Calculated properties

r2SCAN+rVV10 predicts that layered hexagonal AlN, held flat, with Hf substituted on 6.25% of cation sites and 2.08% of cation sites left vacant for charge compensation (clamped to the wurtzite phase's (0001) plane at -1% biaxial strain, one quasi-random Al44Hf3N48 cell) has an average Bader charge of Al of 2.52 e, an average Bader charge of Hf of 2.33 e and an average Bader charge of N of -2.46 e.
r2SCAN+rVV10 predicts that Al0.75Sc0.25N:Zn,Si (4.17 and 4.17 cat%, respectively), layered hexagonal structure with the layers fixed flat (stress-free, one quasi-random Al32Sc12Si2Zn2N48 cell) has an average Bader charge of Al of 2.52 e, an average Bader charge of Si of 3.13 e, an average Bader charge of Sc of 1.88 e, an average Bader charge of Zn of 1.12 e and an average Bader charge of N of -2.32 e.